{"compound": "dehydrated amorphous SiO2 with strained, exposed Si sites and 1.4 free OH/nm²", "system": "surface O atom (bonded to 2 Si, and to Al of the adsorbate; 3.0 Å below the adsorbate-free surface's top heavy atom) beside the adsorbed product of the step O-H* + AlMe3 → O-AlMe2* + CH4, coverage = 0.69/nm2", "method": "HSE06 ΔSCF on r2SCAN+rVV10 geometries", "remark": "its lab check passed, but had no case like this; one small patch, and a learned potential made the glass; the surface is metastable, as it has a lower form; the product may have lower forms", "O 1s core-level binding energy (CLBE, from the surface's pre-adsorption vacuum level, aligned to one measured peak) [eV]": 538.85, "ΔBE(O 1s) vs. the substrate peak [eV]": 0.69}
{"compound": "fluorinated (001)-oriented m-HfO2 slab with 7.6 bridge-bonded F atoms per nm²", "system": "surface Hf atom (bonded to 4 O and 2 F, and to O of the adsorbate; 1.0 Å below the adsorbate-free surface's top heavy atom) beside intact adsorbed acetylacetone (enol), coverage = 0.95/nm2", "method": "HSE06 ΔSCF on r2SCAN+rVV10 geometries", "remark": "its lab check passed, but had no case like this; one of several forms of this termination; the surface is metastable, as it has a lower form; its calibration, in a metal, may not carry over; less sure for a transition metal in a compound", "Hf 4f7/2 core-level binding energy (CLBE, from the surface's pre-adsorption vacuum level, aligned to one measured peak) [eV]": 22.72}